Relaxed structures from a DFT study of Ge on Al's site at the threading edge (a-type) dislocation in AlN (P63mc)

They can include metastable forms and reference structures, such as a clean host or a free molecule. Learned potentials proposed many of the starting structures, and made any amorphous part.

The defect in the dipole's cell (Al339GeN340, charge +1), relaxed in r2SCAN:
680
Lattice="26.4386 0 -0.0002 1.6211 26.9622 -0.0001 0 0 9.9566" pbc="T T T"
Al 18.102 19.353 0.001
Al 20.309 21.924 0.033
Al 23.928 21.853 0.005
N 8.982 9.061 1.818
N 22.198 16.229 1.844
N 23.499 19.042 1.838
N 18.916 0.207 1.901
N 22.185 0.175 1.899
N 15.619 0.347 1.901
N 25.475 0.256 1.898
N 2.362 0.416 1.896
N 12.296 0.542 1.901
N 5.692 0.585 1.898
N 8.994 0.649 1.9
N 20.567 2.831 1.894
N 23.806 2.842 1.894
N 0.637 2.936 1.895
N 17.322 2.906 1.896
N 3.954 3.099 1.896
N 14.031 3.063 1.899
N 7.32 3.3 1.9
N 10.677 3.281 1.901
N 19.006 5.523 1.891
N 22.188 5.487 1.889
N 25.379 5.529 1.891
N 15.801 5.638 1.896
N 2.164 5.651 1.895
N 12.525 5.846 1.904
N 5.46 5.867 1.903
N 8.981 6.246 1.929
N 20.659 8.191 1.881
N 23.725 8.19 1.881
N 17.615 8.288 1.882
N 26.778 8.286 1.881
N 3.335 8.474 1.877
N 14.627 8.468 1.879
N 11.754 8.741 1.855
N 6.206 8.76 1.853
N 22.194 10.885 1.873
N 25.178 10.949 1.874
N 19.212 10.958 1.874
N 1.681 11.139 1.876
N 16.274 11.147 1.877
N 4.585 11.385 1.869
N 13.371 11.38 1.87
N 7.484 11.627 1.855
N 10.479 11.623 1.855
N 20.721 13.61 1.865
N 23.671 13.601 1.864
N 17.814 13.826 1.875
N 26.578 13.805 1.874
N 3.05 14.042 1.876
N 14.902 14.05 1.876
N 5.981 14.247 1.869
N 11.975 14.248 1.869
N 8.98 14.317 1.867
N 25.067 16.447 1.866
N 19.344 16.488 1.87
N 1.51 16.703 1.879
N 16.44 16.725 1.879
N 4.459 16.893 1.876
N 13.493 16.901 1.877
N 7.465 16.99 1.875
N 10.491 16.993 1.875
N 20.933 19.153 1.853
N 26.297 19.335 1.882
N 18.083 19.384 1.882
N 2.833 19.522 1.879
N 15.106 19.546 1.885
N 5.89 19.635 1.881
N 12.059 19.648 1.883
N 8.976 19.679 1.882
N 23.911 21.813 1.913
N 20.395 21.862 1.919
N 27.309 22.031 1.897
N 17.026 22.095 1.905
N 4.15 22.207 1.893
N 13.778 22.249 1.896
N 7.373 22.305 1.891
N 10.573 22.32 1.892
N 22.163 24.469 1.908
N 25.487 24.528 1.904
N 18.839 24.591 1.908
N 2.391 24.708 1.897
N 15.511 24.794 1.902
N 5.701 24.871 1.895
N 12.23 24.93 1.898
N 8.973 24.956 1.896
Al 22.12 20.717 2.398
Al 18.931 2.018 2.475
Al 22.186 1.986 2.474
Al 25.457 2.06 2.474
Al 2.326 2.213 2.474
Al 15.648 2.155 2.476
Al 5.665 2.392 2.474
Al 12.323 2.353 2.476
Al 8.995 2.468 2.475
Al 20.588 4.631 2.475
Al 23.791 4.64 2.475
Al 0.578 4.731 2.476
Al 17.378 4.706 2.476
Al 3.852 4.89 2.478
Al 14.127 4.86 2.479
Al 7.22 5.096 2.495
Al 10.784 5.075 2.501
Al 19.104 7.319 2.478
Al 22.191 7.281 2.477
Al 25.283 7.323 2.478
Al 1.91 7.442 2.48
Al 16.05 7.433 2.481
Al 4.904 7.632 2.482
Al 13.062 7.617 2.482
Al 7.722 7.937 2.488
Al 10.233 7.922 2.487
Al 20.681 9.978 2.477
Al 23.703 9.975 2.477
Al 17.685 10.081 2.478
Al 26.706 10.076 2.478
Al 3.219 10.27 2.476
Al 14.741 10.269 2.475
Al 6.118 10.533 2.471
Al 11.842 10.521 2.471
Al 8.981 10.76 2.469
Al 19.209 12.737 2.476
Al 22.189 12.655 2.475
Al 25.177 12.722 2.478
Al 1.671 12.928 2.475
Al 16.288 12.945 2.474
Al 4.582 13.17 2.474
Al 13.377 13.17 2.473
Al 7.499 13.377 2.474
Al 10.462 13.375 2.474
Al 23.661 15.343 2.482
Al 20.7 15.367 2.473
Al 17.816 15.618 2.475
Al 26.604 15.572 2.485
Al 3.053 15.83 2.476
Al 14.91 15.843 2.476
Al 5.991 16.021 2.476
Al 11.968 16.023 2.476
Al 8.98 16.087 2.475
Al 22.168 17.949 2.462
Ge 24.969 18.212 2.466
Al 19.426 18.275 2.468
Al 1.436 18.483 2.486
Al 16.537 18.519 2.48
Al 4.402 18.677 2.475
Al 13.551 18.687 2.477
Al 7.447 18.771 2.474
Al 10.509 18.774 2.475
Al 18.603 21.124 2.467
Al 25.709 21.114 2.46
Al 2.578 21.296 2.47
Al 15.344 21.322 2.474
Al 5.793 21.418 2.472
Al 12.152 21.432 2.474
Al 8.977 21.464 2.473
Al 23.834 23.634 2.466
Al 20.477 23.675 2.475
Al 27.208 23.831 2.469
Al 17.122 23.888 2.477
Al 4.087 23.996 2.472
Al 13.836 24.042 2.475
Al 7.356 24.096 2.473
Al 10.594 24.112 2.474
Al 22.166 26.297 2.474
Al 25.464 26.346 2.472
Al 18.863 26.408 2.475
Al 2.354 26.507 2.473
Al 15.541 26.599 2.475
Al 5.68 26.669 2.473
Al 12.245 26.735 2.474
Al 8.974 26.759 2.473
N 7.691 7.845 4.34
N 10.265 7.832 4.341
N 8.98 10.731 4.327
N 20.695 15.345 4.348
N 23.688 15.334 4.348
N 22.195 17.904 4.313
N 19.424 18.235 4.348
N 24.967 18.193 4.334
N 18.93 2.035 4.386
N 22.187 2.003 4.385
N 25.458 2.084 4.383
N 2.327 2.242 4.385
N 15.646 2.176 4.388
N 5.669 2.419 4.389
N 12.318 2.378 4.391
N 8.994 2.49 4.391
N 20.59 4.643 4.379
N 0.574 4.748 4.38
N 17.383 4.718 4.381
N 23.79 4.654 4.379
N 3.846 4.911 4.384
N 14.131 4.878 4.386
N 7.231 5.127 4.392
N 10.764 5.109 4.393
N 19.11 7.317 4.37
N 22.191 7.283 4.37
N 25.278 7.325 4.37
N 1.895 7.436 4.368
N 16.065 7.422 4.369
N 4.871 7.607 4.361
N 13.094 7.59 4.362
N 20.68 9.971 4.364
N 23.705 9.971 4.365
N 17.68 10.066 4.365
N 26.711 10.066 4.365
N 14.736 10.248 4.365
N 3.223 10.252 4.364
N 6.12 10.506 4.352
N 11.838 10.492 4.353
N 22.191 12.647 4.358
N 19.198 12.72 4.36
N 25.189 12.712 4.361
N 1.682 12.914 4.364
N 16.274 12.923 4.365
N 13.364 13.148 4.362
N 4.592 13.151 4.361
N 7.505 13.358 4.35
N 10.454 13.355 4.351
N 17.806 15.593 4.362
N 26.587 15.571 4.363
N 3.05 15.816 4.366
N 14.902 15.825 4.367
N 5.994 16.008 4.362
N 11.961 16.009 4.363
N 8.978 16.077 4.361
N 1.392 18.48 4.371
N 16.547 18.503 4.374
N 4.388 18.67 4.371
N 13.556 18.68 4.373
N 7.442 18.769 4.37
N 10.509 18.772 4.371
N 22.207 20.706 4.422
N 18.63 21.127 4.405
N 25.698 21.079 4.394
N 2.557 21.301 4.388
N 15.36 21.33 4.391
N 5.784 21.427 4.381
N 12.158 21.441 4.383
N 8.976 21.474 4.38
N 20.477 23.686 4.4
N 23.837 23.655 4.392
N 17.126 23.906 4.394
N 27.203 23.852 4.386
N 4.083 24.018 4.385
N 7.355 24.115 4.383
N 10.595 24.13 4.384
N 13.838 24.06 4.388
N 22.165 26.311 4.393
N 18.861 26.428 4.392
N 25.466 26.369 4.388
N 2.356 26.536 4.385
N 15.538 26.623 4.391
N 5.682 26.696 4.386
N 8.976 26.782 4.387
N 12.243 26.757 4.388
Al 5.447 5.875 4.937
Al 12.536 5.853 4.939
Al 8.979 6.302 4.859
Al 8.982 9.001 4.939
Al 18.912 0.235 4.965
Al 22.186 0.205 4.964
Al 25.481 0.291 4.962
Al 15.611 0.378 4.964
Al 2.368 0.451 4.962
Al 5.696 0.613 4.96
Al 12.29 0.569 4.962
Al 8.993 0.672 4.96
Al 17.32 2.928 4.962
Al 20.567 2.853 4.962
Al 23.807 2.866 4.961
Al 0.639 2.963 4.96
Al 3.955 3.127 4.958
Al 14.028 3.089 4.959
Al 7.32 3.327 4.952
Al 10.674 3.309 4.952
Al 19.009 5.533 4.96
Al 22.188 5.497 4.961
Al 25.375 5.541 4.959
Al 15.81 5.647 4.956
Al 2.155 5.663 4.954
Al 20.659 8.187 4.963
Al 23.725 8.186 4.963
Al 17.616 8.278 4.964
Al 26.776 8.278 4.963
Al 3.33 8.457 4.963
Al 14.632 8.45 4.963
Al 6.212 8.722 4.953
Al 11.75 8.705 4.953
Al 19.202 10.94 4.965
Al 22.191 10.87 4.966
Al 25.185 10.931 4.967
Al 1.695 11.116 4.964
Al 16.261 11.124 4.963
Al 4.601 11.358 4.961
Al 13.358 11.354 4.961
Al 7.497 11.596 4.958
Al 10.467 11.592 4.958
Al 20.708 13.587 4.967
Al 23.674 13.572 4.97
Al 17.794 13.798 4.964
Al 26.598 13.772 4.968
Al 3.071 14.015 4.965
Al 14.885 14.024 4.964
Al 5.999 14.225 4.963
Al 11.961 14.226 4.963
Al 8.981 14.299 4.961
Al 22.189 16.199 4.965
Al 19.329 16.448 4.964
Al 25.059 16.393 4.981
Al 1.524 16.678 4.974
Al 16.429 16.699 4.968
Al 4.471 16.875 4.968
Al 13.484 16.883 4.968
Al 7.47 16.98 4.966
Al 10.489 16.982 4.966
Al 20.938 19.044 4.99
Al 23.435 19.048 4.979
Al 26.285 19.337 4.985
Al 18.103 19.352 4.981
Al 2.828 19.514 4.975
Al 15.115 19.534 4.975
Al 5.888 19.634 4.969
Al 12.062 19.645 4.969
Al 8.977 19.679 4.967
Al 20.335 21.912 5.019
Al 23.937 21.869 4.99
Al 17.02 22.115 4.978
Al 27.319 22.072 4.973
Al 4.152 22.228 4.968
Al 7.374 22.32 4.966
Al 10.574 22.333 4.966
Al 13.778 22.263 4.97
Al 22.162 24.5 4.971
Al 18.825 24.626 4.972
Al 25.495 24.57 4.967
Al 2.399 24.746 4.965
Al 15.504 24.821 4.968
Al 5.706 24.899 4.964
Al 8.975 24.978 4.964
Al 12.227 24.951 4.965
N 11.754 8.741 6.833
N 6.207 8.76 6.831
N 8.982 9.061 6.796
N 4.586 11.385 6.848
N 13.371 11.38 6.848
N 7.484 11.627 6.833
N 10.479 11.623 6.833
N 20.72 13.61 6.843
N 23.669 13.599 6.844
N 5.982 14.247 6.848
N 11.975 14.248 6.848
N 8.98 14.317 6.845
N 22.196 16.226 6.82
N 25.056 16.447 6.849
N 19.34 16.482 6.848
N 20.919 19.137 6.842
N 23.494 19.099 6.823
N 18.917 0.207 6.879
N 22.184 0.177 6.878
N 15.62 0.347 6.88
N 25.476 0.258 6.876
N 2.363 0.417 6.875
N 12.296 0.542 6.879
N 5.692 0.585 6.876
N 8.994 0.649 6.879
N 20.567 2.832 6.873
N 23.806 2.842 6.872
N 0.637 2.936 6.873
N 17.322 2.906 6.875
N 3.954 3.099 6.875
N 14.031 3.063 6.877
N 7.32 3.3 6.878
N 10.677 3.281 6.879
N 19.006 5.523 6.869
N 22.188 5.487 6.868
N 25.379 5.529 6.869
N 15.801 5.638 6.874
N 2.165 5.651 6.873
N 12.525 5.846 6.882
N 5.46 5.867 6.881
N 8.981 6.246 6.907
N 20.659 8.191 6.859
N 23.725 8.19 6.859
N 17.614 8.287 6.86
N 26.778 8.286 6.859
N 3.335 8.474 6.856
N 14.627 8.468 6.857
N 22.193 10.885 6.851
N 25.178 10.949 6.853
N 19.212 10.957 6.852
N 1.682 11.139 6.855
N 16.273 11.147 6.855
N 17.812 13.824 6.853
N 26.581 13.803 6.854
N 3.051 14.041 6.854
N 14.902 14.049 6.854
N 1.512 16.702 6.859
N 16.439 16.724 6.858
N 4.46 16.891 6.855
N 13.492 16.901 6.856
N 7.465 16.99 6.853
N 10.491 16.993 6.853
N 26.3 19.343 6.854
N 18.081 19.38 6.861
N 2.835 19.52 6.86
N 15.105 19.545 6.863
N 5.889 19.634 6.86
N 12.058 19.648 6.861
N 8.976 19.678 6.86
N 23.93 21.827 6.886
N 20.393 21.858 6.901
N 27.314 22.042 6.878
N 17.028 22.093 6.884
N 4.15 22.208 6.871
N 13.779 22.249 6.874
N 7.372 22.304 6.869
N 10.573 22.32 6.87
N 22.164 24.469 6.887
N 25.489 24.534 6.882
N 18.84 24.591 6.887
N 2.392 24.711 6.875
N 15.512 24.794 6.88
N 5.701 24.871 6.873
N 12.23 24.93 6.876
N 8.973 24.956 6.874
Al 6.118 10.533 7.449
Al 11.842 10.521 7.449
Al 8.981 10.76 7.447
Al 22.191 17.953 7.428
Al 24.967 18.225 7.446
Al 22.211 20.66 7.357
Al 18.613 21.121 7.438
Al 25.72 21.085 7.43
Al 2.576 21.295 7.446
Al 5.792 21.417 7.45
Al 23.838 23.636 7.447
Al 20.479 23.666 7.45
Al 27.208 23.833 7.449
Al 18.931 2.018 7.453
Al 22.186 1.986 7.453
Al 25.457 2.062 7.453
Al 2.326 2.214 7.453
Al 15.648 2.155 7.454
Al 5.666 2.392 7.453
Al 12.323 2.353 7.454
Al 8.995 2.468 7.453
Al 20.588 4.631 7.454
Al 23.791 4.641 7.454
Al 0.578 4.731 7.454
Al 17.378 4.706 7.455
Al 3.852 4.89 7.456
Al 14.127 4.86 7.457
Al 7.22 5.096 7.473
Al 10.784 5.075 7.479
Al 19.104 7.319 7.457
Al 22.191 7.281 7.456
Al 25.283 7.324 7.456
Al 1.91 7.442 7.459
Al 16.05 7.433 7.459
Al 4.904 7.632 7.46
Al 13.062 7.617 7.46
Al 7.722 7.937 7.467
Al 10.233 7.922 7.465
Al 20.681 9.978 7.455
Al 23.703 9.976 7.455
Al 17.685 10.081 7.456
Al 26.707 10.077 7.456
Al 3.22 10.27 7.454
Al 14.741 10.269 7.454
Al 19.209 12.737 7.454
Al 22.189 12.656 7.453
Al 25.177 12.724 7.455
Al 1.671 12.93 7.454
Al 16.287 12.944 7.453
Al 4.582 13.17 7.452
Al 13.377 13.17 7.451
Al 7.499 13.377 7.453
Al 10.462 13.375 7.453
Al 20.702 15.368 7.452
Al 23.673 15.352 7.453
Al 17.814 15.615 7.453
Al 26.583 15.585 7.455
Al 3.049 15.831 7.455
Al 14.909 15.843 7.454
Al 5.991 16.02 7.454
Al 11.968 16.023 7.454
Al 8.98 16.087 7.454
Al 19.424 18.267 7.451
Al 1.412 18.493 7.455
Al 16.535 18.518 7.458
Al 4.4 18.676 7.454
Al 13.551 18.687 7.455
Al 7.446 18.771 7.452
Al 10.509 18.774 7.453
Al 15.345 21.322 7.451
Al 12.152 21.432 7.452
Al 8.977 21.464 7.451
Al 17.124 23.887 7.454
Al 4.087 23.997 7.45
Al 13.837 24.041 7.453
Al 7.356 24.096 7.451
Al 10.594 24.112 7.452
Al 22.166 26.296 7.452
Al 25.465 26.349 7.451
Al 18.864 26.407 7.453
Al 2.355 26.509 7.451
Al 15.541 26.598 7.453
Al 5.68 26.669 7.451
Al 12.245 26.735 7.452
Al 8.974 26.759 7.451
N 19.11 7.317 9.348
N 22.191 7.283 9.349
N 25.278 7.324 9.348
N 1.895 7.436 9.346
N 16.065 7.422 9.347
N 4.871 7.607 9.339
N 13.094 7.59 9.341
N 7.691 7.844 9.319
N 10.265 7.832 9.319
N 20.68 9.971 9.343
N 23.705 9.97 9.343
N 17.68 10.066 9.343
N 26.712 10.065 9.343
N 14.736 10.248 9.343
N 3.223 10.252 9.342
N 6.121 10.505 9.33
N 11.838 10.492 9.332
N 8.98 10.731 9.305
N 22.191 12.646 9.337
N 19.197 12.719 9.338
N 25.189 12.71 9.339
N 1.683 12.913 9.344
N 16.274 12.923 9.343
N 13.364 13.148 9.34
N 4.593 13.151 9.34
N 7.505 13.358 9.329
N 10.454 13.355 9.329
N 20.693 15.342 9.328
N 23.689 15.331 9.33
N 17.806 15.594 9.342
N 26.589 15.569 9.343
N 3.052 15.816 9.346
N 14.902 15.825 9.346
N 5.994 16.008 9.341
N 11.961 16.009 9.341
N 8.979 16.077 9.339
N 22.189 17.893 9.285
N 19.423 18.237 9.333
N 24.97 18.192 9.325
N 7.443 18.769 9.349
N 10.509 18.772 9.349
N 18.93 2.035 9.365
N 22.187 2.003 9.363
N 25.458 2.083 9.362
N 2.327 2.242 9.363
N 15.646 2.177 9.366
N 5.669 2.419 9.368
N 12.318 2.378 9.37
N 8.994 2.491 9.369
N 20.59 4.643 9.358
N 0.573 4.748 9.358
N 17.383 4.718 9.36
N 23.79 4.654 9.357
N 3.846 4.911 9.363
N 14.131 4.878 9.364
N 7.231 5.127 9.37
N 10.764 5.109 9.371
N 1.399 18.481 9.351
N 16.546 18.504 9.352
N 4.391 18.67 9.35
N 13.555 18.68 9.352
N 22.266 20.681 9.401
N 18.627 21.129 9.383
N 25.706 21.081 9.379
N 2.56 21.303 9.366
N 15.359 21.33 9.369
N 5.785 21.428 9.36
N 12.157 21.441 9.361
N 8.976 21.474 9.358
N 20.474 23.689 9.378
N 23.836 23.65 9.375
N 17.125 23.907 9.372
N 27.204 23.853 9.367
N 4.084 24.019 9.363
N 7.355 24.115 9.362
N 10.595 24.13 9.362
N 13.838 24.06 9.366
N 22.165 26.31 9.371
N 18.861 26.43 9.37
N 25.465 26.367 9.368
N 2.356 26.536 9.364
N 15.538 26.623 9.369
N 5.682 26.696 9.365
N 8.976 26.782 9.365
N 12.243 26.757 9.366
Al 8.979 6.301 9.838
Al 18.913 0.236 9.943
Al 22.186 0.204 9.942
Al 25.481 0.29 9.94
Al 15.611 0.378 9.942
Al 2.368 0.451 9.94
Al 5.696 0.613 9.939
Al 12.29 0.569 9.94
Al 8.993 0.672 9.938
Al 17.32 2.929 9.94
Al 20.567 2.853 9.941
Al 23.807 2.865 9.94
Al 0.639 2.963 9.938
Al 3.955 3.127 9.936
Al 14.028 3.089 9.937
Al 7.32 3.327 9.93
Al 10.674 3.309 9.931
Al 19.009 5.533 9.938
Al 22.188 5.497 9.939
Al 25.375 5.541 9.937
Al 15.81 5.647 9.934
Al 2.155 5.663 9.933
Al 5.447 5.875 9.915
Al 12.536 5.853 9.917
Al 20.659 8.187 9.942
Al 23.725 8.185 9.941
Al 17.616 8.278 9.942
Al 26.776 8.277 9.941
Al 3.33 8.456 9.941
Al 14.632 8.45 9.941
Al 6.212 8.722 9.931
Al 11.75 8.705 9.932
Al 8.982 9.001 9.917
Al 19.202 10.94 9.944
Al 22.191 10.87 9.944
Al 25.185 10.93 9.944
Al 1.695 11.115 9.942
Al 16.262 11.124 9.942
Al 4.601 11.358 9.939
Al 13.358 11.354 9.939
Al 7.497 11.596 9.937
Al 10.467 11.592 9.937
Al 20.708 13.585 9.944
Al 23.674 13.572 9.944
Al 17.795 13.798 9.942
Al 26.597 13.774 9.941
Al 3.071 14.015 9.942
Al 14.885 14.024 9.942
Al 5.999 14.225 9.941
Al 11.961 14.226 9.942
Al 8.981 14.299 9.94
Al 22.189 16.195 9.94
Al 19.33 16.448 9.942
Al 25.06 16.416 9.912
Al 1.524 16.679 9.944
Al 16.429 16.7 9.946
Al 4.471 16.875 9.945
Al 13.484 16.883 9.946
Al 7.47 16.98 9.944
Al 10.489 16.982 9.944
Al 23.448 19.031 9.918
Al 26.276 19.327 9.92
Al 2.83 19.515 9.947
Al 5.89 19.634 9.946
Al 12.062 19.645 9.948
Al 8.977 19.679 9.945
Al 27.317 22.07 9.944
Al 4.152 22.229 9.945
Al 7.375 22.32 9.944
Al 10.574 22.333 9.944
Al 13.778 22.263 9.948
Al 22.163 24.499 9.948
Al 18.823 24.63 9.949
Al 25.494 24.566 9.944
Al 2.399 24.745 9.943
Al 15.503 24.822 9.946
Al 5.706 24.899 9.942
Al 8.975 24.978 9.942
Al 12.227 24.951 9.943
Al 20.948 19.047 9.95
Al 15.114 19.534 9.953
Al 17.016 22.116 9.955
